r2SCAN+rVV10 with HSE06 band edges predicts that a lithium interstitial (Li$_{i}$) in β-PbO (Δμ at the growth limit of lowest defect ΔH$_f$) has a formation energy with the Fermi level at midgap of 0.92 eV. r2SCAN+rVV10 with HSE06 band edges gives nitrogen incorporated on the sulfur sublattice (NS) in ordered GeSe$_{0.75}$S$_{0.25}$ (No. 2) (Δμ at the growth limit of lowest defect ΔH$_f$) (remark: further charges may be stable) a formation energy with the Fermi level at midgap of 1.76 eV.